Simulation summary

[DFT-r2SCAN] TiNb2C2 (Immm): lattice constant a = 3.140 Å, b-axis length = 4.395 Å, unit cell dimension c = 9.349 Å, D_calc = 6.633 g cm⁻³, average distance from each atom to its closest neighbor = 2.158 Å
[PET-OMat-S (machine-learned potential)] BaAuZn2Si (I4mm): formation energy per atom = -0.40 eV/atom
[PBEsol+DMFT] MgNi2P2 (I4/mmm): largest persistent d-electron local moment in the paramagnet = 0.051 μB, max. instantaneous d moment = 0.954 μB, ratio of the quasiparticle effective mass to the band mass = 1.172
[DFT-PBEsol] Y6MoO12 (R-3), +1.5% shear strain between [11-20] and [1-100]: low-frequency dielectric constant = 27.5